Simulation summary

Task: estimate the r2SCAN+rVV10 result for a film of Pb(111) on TiSi2(010) (C54 structure).
Answer: interfacial cleavage energy 1.23 J/m2, adhesion energy Wad (capped at twice the metal's surface energy) 0.93 J/m2, θc 0 degrees and interlayer distance at the interface 1.95 Å

Q: What does r2SCAN+rVV10 give for the Cu6Sn5(110) (C2/c)/Cd(10-11) (P6_3/mmc) interface?
A: The work of separation (WoS) is 1.62 J/m2, the shortest interatomic distance across the interface is 2.59 Å and the work function difference (Cu6Sn5 minus Cd) is 0.21 eV.

Task: estimate the r2SCAN+rVV10 result for the Mg2V2O7(001) (P-1)/K2O(111) (Fm-3m) interface.
Answer: work of separation (WoS) 0.78 J/m2, shortest interatomic distance across the interface 1.93 Å and interface dipole 2.51 eV

Task: estimate the r2SCAN+rVV10 result for Fm-3m Tl2PtCl6(110) on Pn-3m SiC2N4(110).
Answer: work of separation (WoS) 0.25 J/m2, shortest interatomic distance across the interface 2.14 Å and interface dipole 0.59 eV

Task: estimate the r2SCAN+rVV10 result for the ZrSi(001) (Cmcm)/BaGeF6(01-12) (R-3m) interface (remark: this method failed a lab check: work of separation).
Answer: work of separation (WoS) 0.66 J/m2

Q: What does r2SCAN+rVV10 give for the SnSe2(0001) (P-3m1)/Ca3GeO(110) (Imma) interface?
A: The work of separation (WoS) is 1.51 J/m2, the shortest interatomic distance across the interface is 2.40 Å and the interface dipole is 1.78 eV.

Q: What does r2SCAN+rVV10 give for the CuMnAs(100) (P4/nmm)/Cu2SnTe3(101) (Imm2) interface?
A: The work of separation (WoS) is 1.27 J/m2, the shortest interatomic distance across the interface is 2.46 Å and the work function difference (CuMnAs minus Cu2SnTe3) is -0.22 eV.

Task: estimate the r2SCAN+rVV10 result for Cmcm NiB(010) on P42/nmc HfO2(001) (remark: this method failed a lab check: work of separation).
Answer: work of separation (WoS) 0.64 J/m2